[PBEsol] NaLiMn2O4 (#3), under uniaxial strain of -3% in the [001] direction: net magnetization = 0.00 μ_B/atom
[MACE-MPA-0 (machine-learned potential)] Ni3Au3Sn2 (#6) (remark: without LO-TO splitting): highest optical phonon frequency at Γ = 195 1/cm
[GW (G0W0@PBE)] AlBN2 (P-4m2), +1.2% shear strain between [100] and [001]: theoretical direct band gap = 4.516 eV
[PBE] CrFeO3 (#155), +1.5% (11-20) biaxial strain: net magnetization = 0.00 μ_B/atom